First-principles data

An In atom (bonded to 5 O; 3.51 Å from the defect) at interstitial H (charge -1; as H on metal; nearest metals Zn at 1.6 Å, Zn at 1.7 Å, Ga at 2.7 Å, In at 2.9 Å and In at 3.3 Å) in melt-quenched amorphous InGaZnO$_{4}$ (quench rate 3 K/ps) was studied in LAK on r2SCAN geometries (remark: such values missed their lab check, which had only other elements; a learned potential made the glass; usually not the lowest form at this charge), where its quadrupole coupling constant C_Q of ¹¹⁵In equals -66 MHz.